Simulation summary

tetragonal Nb1 O6 Pb2 Ti1 (#123) was studied in PBEsol, where its average DOS within approximately ±0.2 eV of the Fermi level equals 0.238 states/eV per atom.